Simulation summary

crystal	space group	method	remark	calculated excess of the optical onset over the energy gap [eV]	E_onset (direct absorption, α = 10/μm) [eV]	ideal solar conversion efficiency of a 0.5 micron thick PV cell without phonon-assisted absorption [%]
Rb3HoSb2Te6	C2/m	r2SCAN+rVV10 shifted to the HSE06 gap	4f levels left out	0.19	2.10	19.5